AlN (P63mc), ordered alloy with B on 1 of 8 Al sites, wurtzite structure, neutral Al7BN8 cell of symmetry P3m1, in tension along [0001], other stresses relaxed by DFT (r2SCAN) => ΔV/V_0 at 1% tensile strain 0.6 %, ΔV/V_0 at 2.5% tensile strain 1.6 %, ΔV/V_0 at 5% tensile strain 3.3 %, ΔV/V_0 at 6.2% tensile strain 4.2 %, ΔV/V_0 at 7.5% tensile strain 5.1 %, ΔV/V_0 at 8.1% tensile strain 5.5 %
the gas-phase dissociation PH(OH) → PH + OH by ωB97M-V//ωB97X-D3(BJ) (remark: not checked against measurements) => bond cleavage energy at 0 K 3.86 eV
standard-density a-SiO2 network prepared by the bond-switch technique, reaction Si-O + NH3 → Si-NH2 + H-O of one molecule with one Si-O bond, breaking one 1.63 Å bond, chosen for its low saddle-point energy, between an attacked Si with 4 O ligands and a leaving O linking 2 Si at an angle of 131° by r²SCAN+rVV10 (remark: barely checked against measurements; the glass is a bond-switching model; probably about 0.2 eV too low, to judge by coupled cluster on molecules) => ΔE‡ (relative to the separated gas molecule and glass) 0.49 eV, energy barrier relative to the most stable pre-reaction complex at the bond 1.04 eV
gas-phase reaction WCl(NMe2)5 → W(NMe2)5 + Cl by PBE0-D3(BJ) => initial-state W-Cl bond length for the ligand that is lost 2.477 angstrom, Wiberg-Mayer bond order to the leaving group (total) 0.52, compliance-based force constant of the bond that breaks 104 N/m, Bader charge of the leaving ligand in the reactant -0.68 e, electronic bond dissociation energy without fragment relaxation 451 kJ mol⁻¹
the gas-phase dissociation Ti(OMe)2⁺ → Ti(OMe) + OCH3⁺ (rearranged) by ωB97M-V//ωB97X-D3(BJ) (remark: not checked against measurements; unsure, as CCSD(T) disagrees; a ground state's spin is unsure) => D(0 K) 5.70 eV
native copper oxide modeled as Cu2O(100) with 5.6 bridging OH nm⁻², tricarbonyl(trimethylenemethane)ruthenium adsorbed on a full inhibitor layer of acetylacetone (enol) (bound by Hacac + OH* → C5H7O2* + H2O; 2.8 per nm²), surface cell area 1.43 nm² by r²SCAN+rVV10 => smallest separation between an C atom of the molecule and an H atom of an inhibitor 2.62 angstrom, z(Ru, precursor) − z(top heavy atom, undisturbed layer) 2.8 angstrom, net Bader charge of the adsorbed molecule -0.01 e
pristine C54-TiSi2(001), reaction SiMe3(NMe2) → C5H14NSi* + H* (by C-H scission; SiMe3(NMe2) = (dimethylamino)trimethylsilane), cell footprint 1.57 nm², gas pressure set to 10 Pa by transition-state theory on rev-vdW-DF2//r²SCAN+rVV10 (remark: this method missed its lab check on sticking probabilities; other bonds change too; the slab has a lower form) => log10 of the rate constant of the reverse reaction in s⁻¹ at 250 °C 11.6
gas-phase DI channel e⁻ + CH2CN → 2e⁻ + CH2C⁺ + N, parent molecule: cyanomethyl radical by CCSD(T)//ωB97X-D3(BJ) (remark: not checked against measurements) => reaction threshold energy from thermochemistry at 0 K 17.61 eV